Crystal; Space group; Case; Functional; Remark; Result; expt.
Sr4Bi2O; P21/m; neutral Bi interstitial, 28-atom cell; DFT (LDA); doubtful; "net spin moment of the cell 0.363 μB; largest spin moment on one atom 0.075 μB"; -
TiMo4S8Se2; No. 8; sheet, 1L; HSE06+D3(BJ); doubtful: it includes the strain energy of another functional's geometry; formation energy -0.90 eV/atom; -
hcp tin (0001); No. 194; 10.7 Å thick layer; HSE12; doubtful: it includes the strain energy of another functional's geometry; surface energy 0.41 J/m2; Sn (phase not stated): mean surface energy = 0.685 J/m² (at high temperature, zero creep)
Fe5Ge; No. 164; neutral Ge vacancy (V_Ge), cell size N_atoms = 36; DFT (r2SCAN); -; "density of states within about 0.4 eV of the Fermi level 0.524 states/eV per atom; spin polarisation near the Fermi level -32.62 %; net spin moment of the cell 79.09 μB; largest spin moment on one atom 3.002 μB"; -
CdHg2Zn2Se5; No. 160; -; HISS; -; calculated band gap 1.12 eV; -
Sn3Se2S4; No. 2; sheet, 1L; PET-OMat-S+D3(BJ) (machine-learned potential); -; formation energy -0.41 eV/atom; -
HfSe; No. 109; I incorporated on the Se sublattice (I_Se), site fraction 1/18; PET-OMat-S (machine-learned potential); -; substitution energy 2.90 eV; -
Na2TiTeO6; No. 148; neutral antisite Ti on the Te sublattice (Ti_Te), 40 atoms per supercell, pure elements as reference; DFT (r2SCAN); -; formation energy -3.08 eV; -